Simulation summary

Within LAK on r2SCAN geometries, a Ga atom (bonded to 5 O; 3.68 Å from the defect) at an O vacancy (charge +2; the missing O was bonded to 3 Ga; nearest metals Ga at 2.4 Å, Ga at 2.5 Å, Ga at 2.7 Å, Ga at 3.1 Å and Ga at 3.7 Å) in a-Ga$_2$O$_3$ (remark: such values missed their lab check; a learned potential made the glass; includes a lasting rearrangement of the glass) is found to have a ⁷¹Ga NMR quadrupolar coupling parameter C_Q of 7.6 MHz.